When a (100)-oriented film of TaMoGe2Si2 (thickness t ≈ 8 Å (ordered-cell indices)) is calculated with GGA-PBEsol, the computed band-gap energy is 0.00 eV.

When CaMg2Bi2 [P-3m1] is calculated with PBE0@PBE, the computed minimum direct energy gap is 1.710 eV.